| Compound | Symmetry | System | Functional | Result |
|---|---|---|---|---|
| VRuAlO5 | P21/c | - | r²SCAN+U | density 5.56 g/cm³; energy above competing phases 80 meV/atom; states at Fermi level 0.09 per eV per atom |
| InFeMg3N4 | Cc | - | r2SCAN | volume 13.0 Å³/atom |
| B24As3P | R3m | - | the RPA on formation and cohesion (on r²SCAN's orbitals) | formation energy by the RPA -0.24 eV per atom; cohesive energy by the RPA 5.46 eV per atom |
| CuGe3 | Cmmm | - | r2SCAN | formation energy 0.07 eV/atom |
| GaNbRh2 | I4/mmm | - | PBEsol | bulk modulus 236 GPa |
| MoSiO5 | Pnma | - | r²SCAN+rVV10 | formation energy -2.44 eV/atom |
| NiCo3Cr6Si2C2 | Ima2 | (211) surface plane | r2SCAN | surface energy 2.76 J/m2 |
| V3TaAl4B2O16 | P2/m | - | HSE06 | computed least direct gap 2.82 eV; density 4.98 g/cm³; energy above competing phases 60 meV/atom |